{"formula": "CrAl3", "sg": "I4/mmm", "xc": "PET-OMat-S (machine-learned potential)", "modulus of rigidity (Hill average) [GPa]": 82.07, "polycrystalline Young's modulus (Hill) [GPa]": 196.7, "Poisson's ratio from the Hill-averaged bulk and shear moduli": 0.198, "v_L (polycrystal) [km/s]": 7.566, "polycrystalline transverse sound velocity [km/s]": 4.641, "θ_D from the mean sound velocity [K]": 625.7}
{"formula": "MgAg2ZrSe4", "sg": "I-4, tetragonal", "xc": "AM05", "cell volume per atom [Å³ per atom]": 26.9}
{"formula": "Ba2LaRuO6", "sg": "R-3, rhombohedral", "xc": "WC", "total magnetic moment per atom [μ_B/atom]": 0.30}
{"formula": "L12 FePt3", "sg": "Pm-3m", "case": "-0.8% biaxial strain in the (001) plane", "xc": "LDA", "remark": "not the ground state", "orbital moment m_orb of the most strongly magnetic element [Bohr magnetons]": 0.113, "ΔE vs. the undeformed cell [meV per atom]": 2.018, "⟨σ_∥⟩ (tension positive) [GPa]": -2.873}
{"formula": "Sc5P4Sb", "sg": "R-3m, rhombohedral", "xc": "vdW-DF2", "near-Fermi-level density of states (DOS, window half-width ≈ 0.2 eV) [states/eV per atom]": 0.197}
{"formula": "Ba2BO3Br", "sg": "P321", "xc": "r²SCAN", "heat of formation [eV atom⁻¹]": -2.90}
{"formula": "PdPtMnTe6", "sg": "P312, trigonal", "xc": "MACE-MPA-0 (machine-learned potential)", "minimum optical phonon frequency ω_min at the Γ point (imaginary modes negative) [1/cm]": 59.82}
{"formula": "C12H16Cl2AgN4O8", "sg": "P-1, triclinic", "xc": "HSE06+D3(BJ)", "calculated band gap [eV]": 0.00}
{"formula": "Hf3S", "sg": "P6_322, hexagonal", "xc": "LDA", "minimum optical phonon frequency ω_min at the Γ point (imaginary modes negative) [1/cm]": 43.80}
{"formula": "Ni3Cu2Ga", "sg": "Cmmm, orthorhombic", "case": "+3% uniaxial deformation along [001]", "xc": "WC", "near-Fermi-level density of states (DOS, window half-width ≈ 0.2 eV) [states/eV per atom]": 0.594}
{"formula": "MnZnS2", "sg": "P3m1, trigonal", "case": "(0001)-layered antiferromagnetic order", "xc": "LDA", "calculated band gap [eV]": 0.19}
{"formula": "MgLiP", "sg": "P4/nmm, tetragonal", "xc": "PET-OMat-S (machine-learned potential)", "cell volume per atom [Å³ per atom]": 16.0}